Li3UO4 (I4/mmm) / HSE06 / largest local spin magnetic moment μ_spin 1.076 μ_B
Ag₂Cr₂S₆Sb (No. 12) / r²SCAN+rVV10 / largest local spin magnetic moment μ_spin 2.752 μ_B
palmierite-type Ba₃Nb₂O₈, silicon-for-oxygen substitution (2-fold site), 1 of 32 replaced / PBEsol (remark: doubtful: two programs disagree under PBEsol) / largest local spin magnetic moment μ_spin 0.615 μ_B
Cs2CuMnI6 (I4/mmm) / r2SCAN / largest local spin magnetic moment μ_spin 4.266 μ_B
tetragonal perovskite lead titanium oxide, iridium-for-lead substitution, 1 of 8 replaced / r2SCAN (remark: doubtful: the run may have ended in a false, metastable or unconverged electronic or spin state) / largest local spin magnetic moment μ_spin 0.580 μ_B
Cs₈LiNi₁₁S₁₆ (No. 38) / HSE06 (remark: doubtful) / largest local spin magnetic moment μ_spin 0.137 μ_B
BaPdI4O12 (P1), F substituting for O (site 4 of 12), 8.33% F / PBEsol (remark: doubtful: the result may have an error that comes from the set-up or the analysis) / largest local spin magnetic moment μ_spin 0.149 μ_B
BaO₆RuSb (No. 149) / r2SCAN / largest local spin magnetic moment μ_spin 2.048 μ_B
ordered Ca₂NCl₀.₅I₀.₅ (No. 166), carbon-for-nitrogen substitution, 1 of 8 replaced / r2SCAN (remark: doubtful) / largest local spin magnetic moment μ_spin 0.669 μ_B
CdI2-type cobalt dibromide / HSE12 / largest local spin magnetic moment μ_spin 2.687 μ_B [lab value: ordered moment 2.8 μB (hexagonal, for Co, neutron diffraction)]
scheelite-type GeO₄U (001) surface, 8.2 Å thick / PBEsol+U / largest local spin magnetic moment μ_spin 2.033 μ_B
ordered ReO3-type F₆FeZr / r2SCAN / largest local spin magnetic moment μ_spin 3.656 μ_B
At₂Cl₂Cs₂Pb (No. 139), neutral interstitial hydrogen atom, 35-atom simulation cell / r2SCAN (remark: doubtful) / largest local spin magnetic moment μ_spin 0.791 μ_B
BaCe₂S₅Zn (No. 140) / MS-PBEl / largest local spin magnetic moment μ_spin 0.917 μ_B
FeAsO₄ (iron(III) arsenate) (No. 31), (100) surface, 5.8 Å thick / r2SCAN (remark: not the ground state) / largest local spin magnetic moment μ_spin 4.098 μ_B
Pd₈Te, (110) film, roughly 12 Å in thickness, outermost Pd sites occupied by Ni / HISS / largest local spin magnetic moment μ_spin 0.983 μ_B